Crystal & Space group & System & Functional & Remark & Result \\
\hline
(101) Cu$_2$InLu$_2$ surface & P4/mbm, no. 127 & film thickness 9.8 Å & r²SCAN+SOC & doubtful & mean density of states in a window of roughly ±0.2 eV centred on E$_F$ 0.650 states/eV per atom \\
(101) Ge$_3$Ti$_4$V surface & I4/mcm, no. 140 & film thickness 11.1 Å & HSE06 & - & mean density of states in a window of roughly ±0.2 eV centred on E$_F$ 0.463 states/eV per atom \\
MgScZr & P4/nmm & - & TASK & - & mean density of states in a window of roughly ±0.2 eV centred on E$_F$ 0.691 states/eV per atom \\
Co$_2$Fe$_3$Mn & Cmmm, no. 65 & - & PBEsol & - & mean density of states in a window of roughly ±0.2 eV centred on E$_F$ 0.784 states/eV per atom; electron spin polarization in an energy window around E$_F$ 48.30 %; largest single-site spin moment (m$_{max}$) 2.664 Bohr magnetons \\
TaMn & Pm-3m & (110) surface, 12.8 Å film & LDA & - & mean density of states in a window of roughly ±0.2 eV centred on E$_F$ 0.879 states/eV per atom \\
TaPd3 & P63/mmc & - & r²SCAN+SOC & - & mean density of states in a window of roughly ±0.2 eV centred on E$_F$ 0.461 states/eV per atom \\
(10$\bar{1}$0) Co$_3$IrNb$_2$ surface & P6$_3$/mmc, no. 194 & film thickness 8.2 Å & SG4 & - & mean density of states in a window of roughly ±0.2 eV centred on E$_F$ 1.295 states/eV per atom \\
ScNi & - & (110) film, about 9 Å thick, with Cu for the outermost Ni & LDA & - & mean density of states in a window of roughly ±0.2 eV centred on E$_F$ 0.964 states/eV per atom \\
Ag & - & (311) film, about 10 Å thick, with Al for the outermost Ag & r²SCAN-L & - & mean density of states in a window of roughly ±0.2 eV centred on E$_F$ 0.363 states/eV per atom \\
GdSi & - & (010)-oriented film, ~8 Å thick & HISS & - & mean density of states in a window of roughly ±0.2 eV centred on E$_F$ 0.259 states/eV per atom; electron spin polarization in an energy window around E$_F$ 68.33 %; largest single-site spin moment (m$_{max}$) 7.317 Bohr magnetons \\
(010) Ni$_3$W$_4$ surface & Cm, no. 8 & film thickness 5.3 Å & PBEsol & doubtful: the cells may differ in a second way, such as a distortion that only some of them made, so their differences needn't come from the stated change & mean density of states in a window of roughly ±0.2 eV centred on E$_F$ 1.006 states/eV per atom \\
Ti2Mo6Al & C2/m & (100) surface, 12.1 Å film & PBEsol & - & mean density of states in a window of roughly ±0.2 eV centred on E$_F$ 1.039 states/eV per atom \\
(100) Hf$_4$Rh$_3$Ru surface & I4/mmm, no. 139 & film thickness 4.5 Å & HSE06 & - & mean density of states in a window of roughly ±0.2 eV centred on E$_F$ 0.524 states/eV per atom \\
(110) C$_2$NNbTi$_2$ surface & I4mm, no. 107 & film thickness 13.0 Å & r²SCAN+rVV10 & - & mean density of states in a window of roughly ±0.2 eV centred on E$_F$ 0.350 states/eV per atom \\
(110) Fe$_2$GaTi$_3$ surface & P4/mmm, no. 123 & film thickness 4.1 Å & rMS-RPBEl & - & mean density of states in a window of roughly ±0.2 eV centred on E$_F$ 0.863 states/eV per atom \\
Co3PdNi2 & P4/mmm & (101) surface, 7.3 Å film & HSE06 & - & mean density of states in a window of roughly ±0.2 eV centred on E$_F$ 0.318 states/eV per atom; electron spin polarization in an energy window around E$_F$ -31.25 %; largest single-site spin moment (m$_{max}$) 2.241 Bohr magnetons \\
LaVOSe2 & C2/m & (010) surface, 5.8 Å film & PBEsol & - & mean density of states in a window of roughly ±0.2 eV centred on E$_F$ 0.363 states/eV per atom; electron spin polarization in an energy window around E$_F$ 81.88 %; largest single-site spin moment (m$_{max}$) 2.069 Bohr magnetons \\
(0001) BaPb$_3$ surface & R$\bar{3}$m, no. 166 & film thickness 22.9 Å & HSE06 & - & mean density of states in a window of roughly ±0.2 eV centred on E$_F$ 0.397 states/eV per atom \\
(100) Au$_3$Ca$_2$Pd$_2$ surface & C2/m, no. 12 & film thickness 13.4 Å & LDA & - & mean density of states in a window of roughly ±0.2 eV centred on E$_F$ 0.353 states/eV per atom \\
1T-PtSe$_2$ & P$\bar{3}$m1, no. 164 & - & rev-vdW-DF2 & - & mean density of states in a window of roughly ±0.2 eV centred on E$_F$ 0.278 states/eV per atom; ⟨v$_F$⟩ 4.367 10⁵ m/s \\
(100) Al$_2$Pt$_5$Y surface & I4/mmm, no. 139 & film thickness 10.2 Å & PBEsol & - & mean density of states in a window of roughly ±0.2 eV centred on E$_F$ 0.402 states/eV per atom \\
(100) LaP$_2$Rh$_2$ surface & P4/nmm, no. 129 & film thickness 12.5 Å & r²SCAN+SOC & - & mean density of states in a window of roughly ±0.2 eV centred on E$_F$ 0.354 states/eV per atom \\
(100) NiPtRhW surface & I$\bar{4}$m2, no. 119 & film thickness 9.5 Å & vdW-DF & - & mean density of states in a window of roughly ±0.2 eV centred on E$_F$ 1.031 states/eV per atom \\
(100) CoPd$_3$ surface & I4/mmm, no. 139 & film thickness 7.6 Å & mBEEF & - & mean density of states in a window of roughly ±0.2 eV centred on E$_F$ 0.954 states/eV per atom; electron spin polarization in an energy window around E$_F$ -63.93 %; largest single-site spin moment (m$_{max}$) 2.292 Bohr magnetons \\
(10$\bar{1}$0) AuCrTe$_2$ surface & R$\bar{3}$m, no. 166 & film thickness 6.8 Å & HSE06 & - & mean density of states in a window of roughly ±0.2 eV centred on E$_F$ 0.210 states/eV per atom; electron spin polarization in an energy window around E$_F$ 56.68 %; largest single-site spin moment (m$_{max}$) 3.800 Bohr magnetons \\
(0001) Al$_2$Pd$_3$Zn$_2$ surface & R$\bar{3}$m, no. 166 & film thickness 6.8 Å & r2SCAN & - & mean density of states in a window of roughly ±0.2 eV centred on E$_F$ 0.415 states/eV per atom \\
Ba$_2$Cd & I4/mmm, no. 139 & - & r²SCAN+SOC & - & mean density of states in a window of roughly ±0.2 eV centred on E$_F$ 0.992 states/eV per atom; ⟨v$_F$⟩ 4.283 10⁵ m/s \\
Ni5Al & Pmmn & (010) surface, 11.1 Å film & PBEsol & - & mean density of states in a window of roughly ±0.2 eV centred on E$_F$ 1.322 states/eV per atom; electron spin polarization in an energy window around E$_F$ -55.14 %; largest single-site spin moment (m$_{max}$) 0.397 Bohr magnetons \\
Ga3NAsSb & Imm2 & (010) surface, 5.9 Å film & r2SCAN & doubtful: the k-mesh, or the interpolation on it, may be too coarse & mean density of states in a window of roughly ±0.2 eV centred on E$_F$ 0.164 states/eV per atom \\
(11$\bar{2}$0) BiCHf$_2$ surface & P6$_3$/mmc, no. 194 & film thickness 8.5 Å & AM05 & doubtful & mean density of states in a window of roughly ±0.2 eV centred on E$_F$ 0.494 states/eV per atom \\
NbV5W4 & P4/mmm & - & HISS & - & mean density of states in a window of roughly ±0.2 eV centred on E$_F$ 0.849 states/eV per atom \\
(001) AlO$_5$Ti$_2$ surface & Cmcm, no. 63 & film thickness 14.5 Å & LDA & - & mean density of states in a window of roughly ±0.2 eV centred on E$_F$ 0.577 states/eV per atom \\